{"compound": "BaCaMg3F10", "space_group": "P21/c", "system": "temperature: 300, mass of: Ca, mass: 173.0", "method": "Boltzmann equation in PET-MAD, on a structure that the potential relaxed and DFT didn't, with Ca's mass set to 173", "MLIP-BTE average phonon linewidth normalized by frequency at 300 K with mass substitution on one element [%]": 9.50}
{"compound": "CaHgSi", "space_group": "F-43m", "system": "temperature: 300, mass of: Hg, mass: 112.4", "method": "Boltzmann equation in PET-MAD, on a structure that the potential relaxed and DFT didn't, with Hg's mass set to 112.4", "MLIP-BTE average phonon linewidth normalized by frequency at 300 K with mass substitution on one element [%]": 9.48}